DFT results

## amorphous-phase Al2O3, reaction Al-O + H2 → Al-H + H-O of one molecule with one Al-O bond, single representative site, r(Al–O) = 1.78 Å, 5 O on the target Al, 3 Al on the leaving O, angles to the bond 129°/136°, before the molecule is introduced
r²SCAN+rVV10 results
remark: a learned potential made the glass
Bader effective charge of the Al being attacked: 2.51 e
Bader charge of the leaving oxygen: -1.66 e